- a free-standing (10-10) film of 3 cation layers cut from hexagonal (P-3m1) La2O3, indexed on a 3.9 × 3.9 × 6.1 Å cell, bare: r²SCAN+rVV10 (remark: not checked against measurements) mean interplanar spacing of cation planes 1 and 2 over both film surfaces, indexed from each surface inwards 3.368 Å
- Nb2O5 (amorphous), one He atom, at the bottleneck of one simulation cell, within a ring of 6 Nb and 6 O, centered 2.08 Å from the nearest atom of the unperturbed glass, shortest contact He···O 2.35 Å: r²SCAN+rVV10 (remark: not checked against measurements; a learned potential made the glass) permeation barrier (highest point on the lowest-barrier path through the glass, relative to the free gas) 0.16 eV, percolation barrier for diffusion through the glass, measured from the deepest site 0.22 eV, zero-point energy correction to the permeation barrier 0.04 eV
- dissociation of adsorbed SiClF2 into SiF2* and Cl* on Si-terminated CoSi2(111): optB88-vdW//rev-vdW-DF2 (remark: not checked against measurements) energy of reaction with all species adsorbed separately 0.32 eV
- amorphous InGaZnO4 (cooled at 270 K/ps), In atom (bonded to 5 O; 2.70 Å from the defect) at interstitial H (charge +1; as a hydroxyl; nearest metals Zn at 2.6 Å, Ga at 2.7 Å, In at 2.7 Å, Zn at 2.7 Å and Zn at 2.8 Å): LAK on r²SCAN geometries (remark: such values missed their lab check, which had only other elements; a learned potential made the glass) QCC C_Q for In-115 -313 MHz
- monoclinic HfO2, v_O–La_Hf, charge -2, spin 1/2, on the O site with 3 Hf at a mean 2.08 Å, about C1 symmetry, nucleus: Hf with 6 O at 2.03 to 2.31 Å, 3.24 Å from the atom with the most spin: DD-PBE0 on HSE06 geometries spin density integrated over the atom's Voronoi cell 0.016 electrons
- pair of neutral Mg and Ru atoms in vacuum, lowest state found, E_int/Vnn, with Vnn the nuclear repulsion energy: scalar-relativistic r²SCAN (remark: not checked against measurements) screening function at an interatomic distance of 0.5 Å 0.0675, screening function at an interatomic distance of 0.6 Å 0.0453, screening function at an interatomic distance of 0.7 Å 0.0319, screening function at an interatomic distance of 0.8 Å 0.0232, screening function at an interatomic distance of 0.9 Å 0.0168, screening function at an interatomic distance of 1 Å 0.0120
- (2,4-dimethylpentadienyl)(ethylcyclopentadienyl)ruthenium adsorbed on α-cristobalite SiO2(101) with 4.9 single silanols per nm², molecular adsorbate, areal density 0.61 nm⁻²: RPBE-D3//r²SCAN+rVV10 (remark: the same calculation in r2SCAN+rVV10 missed its lab check) binding energy to the surface (negative if bound) -0.98 eV
- Al3Sc in Pm-3m, random vacancies on the Al sublattice, 5.8 defects per 100 lattice sites, i.e. 8% of the Al sublattice: DFT (PBEsol) density of states at the Fermi level 0.38 states/(eV atom)
- a-Ga2O3, O atom (neighbours Ga at 1.90 Å (which has 4 O), Ga at 1.92 Å (4 O), Ga at 1.97 Å (5 O); 2.55 Å from the defect) at an O vacancy (charge +1; the missing O was bonded to 3 Ga; nearest metals Ga at 1.7 Å, Ga at 1.9 Å, Ga at 2.1 Å, Ga at 3.0 Å and Ga at 3.5 Å): r2SCAN meta-GGA (remark: a learned potential made the glass; this form is never the stable one in HSE06) atomic s spin population ρs in the PAW sphere 0.010 electrons, spin-up minus spin-down p occupancy of the atom's PAW sphere 0.042 electrons
- CCHCHCHCHCC* + O* → CCCHCHCHCC* + OH* on Mo(110): harmonic transition-state theory on rev-vdW-DF2 (remark: this method missed its lab check on barriers) base-10 logarithm of the per-site forward rate constant in s⁻¹ at 200 °C and unit coverages -6.7, base-10 logarithm of the per-site forward rate constant in s⁻¹ at 300 °C and unit coverages -3.2, base-10 logarithm of the per-site forward rate constant in s⁻¹ at 400 °C and unit coverages -0.7, common logarithm of the rate constant of the back reaction in s⁻¹ per site, at 300 °C and unit coverages 4.3
- amorphous In-Ga-Zn oxide (In:Ga:Zn = 2:1:1), Ga atom (bonded to 4 O; 3.88 Å from the defect) at an O vacancy holding one H (charge -1; as H on metal; the missing O was bonded to 3 In and 1 Ga; nearest metals In at 1.8 Å, In at 2.4 Å, Ga at 2.6 Å, In at 3.5 Å and In at 3.6 Å): r2SCAN meta-GGA (remark: not checked against measurements; a learned potential made the glass; it may ionize in a larger cell; metals trap two of the electrons, and in HSE06 such forms are almost never as stable as charge +1; includes a lasting rearrangement of the glass; without the cell's charged background, about 0.2 eV higher per unit of positive charge; with the core hole its sign may differ) initial-state chemical shift of the Ga 1s binding energy from its mean in the defect-free film 0.23 eV, defect-induced initial-state shift in the Ga 1s binding energy of the same atom 0.04 eV
- bare Ge(001)-2×1 surface, reaction Si3H8(g) → Si2H5* + SiH3* (dissociative adsorption; the two halves go to facing atoms of two dimer rows) at whichever two nearby dimer atoms give the lowest path (bare Ge and bare Ge), in-plane supercell area 2.56 nm²: HSE06-D3(BJ)//r²SCAN+rVV10 (remark: r2SCAN+rVV10 missed its lab check on barriers) ΔE‡ (from the adsorbed state) 0.63 eV, apparent activation energy (TS relative to the separated reactants) -0.30 eV, activation energy of the reverse reaction 1.52 eV, max(Ej − Ei) over all states i and later states j of the reaction path 0.63 eV
- Si, O_i–F_i, charge 0, spin 1/2, about Cs symmetry, nucleus: Si with 4 Si at 2.34 to 2.36 Å, 5.39 Å from the atom with the most spin, mean of 2 alike: r²SCAN on HSE06 geometries (remark: this charge is never the stable one) spin density integrated over the atom's Voronoi cell 0.031 electrons
- an O vacancy holding one H in amorphous In-Zn oxide (In:Zn = 1:3), charge +1, with H bonded to Zn at 1.70 Å, Zn at 1.84 Å, and 2.62 Å from the nearest O: r2SCAN meta-GGA (remark: a learned potential made the glass; this method's wavenumbers just missed their lab check) highest harmonic vibrational frequency of H 1264 cm^-1, Bader charge on H -0.46 e
- clean InP(110) surface, surface P atom (bonded to 3 In, and to Hf of the adsorbate; 0.3 Å below the adsorbate-free surface's top heavy atom) beside the adsorbed product of the step HfCl4 → HfCl3* + Cl*, adsorbed at a surface density of 0.68 × 10¹⁴ per cm²: HSE06 ΔSCF on r²SCAN+rVV10 geometries (remark: its lab check passed, but had no case like this; the product may have lower forms) binding energy Eb of the phosphorus 2p3/2 level with respect to the vacuum level of the surface without adsorbates (calibrated to one measured line) 133.67 eV, P 2p3/2 binding energy shift relative to the substrate peak 0.33 eV
- electron-induced dipolar dissociation of gaseous GaCl2I into I⁻ and GaCl2⁺: ωB97M-V//ωB97X-D3(BJ) (remark: not checked against measurements) thermochemical threshold Eth(0 K) 8.01 eV